LDA on r2SCAN+rVV10 geometries gives a shorted FeCAP made of (111)-oriented Pca21 Hf₀.₅Zr₀.₅O₂ and Ru(0001) electrodes (6 cation planes thick, ordered alloy, hcp Ru strained to fit the film, abrupt single-domain model, polarization counted from cubic fluorite, with 1/2 O added and 1/2 H added for each outermost cation at its top interface, polarized toward the top interface) (remark: not checked against measurements; the film became distorted at an interface; includes any change in the interface's reconstruction) an energy change from the stoichiometric interface (relative to O2 and H2 at 0 K, uncorrected) of -3.86 eV per OH added.